Simulation summary

Compound, Space group, Theory, Mean atomic volume [Å³/atom]
BaNi₂Cu₂Au₂ZnSn₂, P2₁/m, r²SCAN, 18.7
MnSb₂Se₅, Cc, r2SCAN+rVV10, 26.8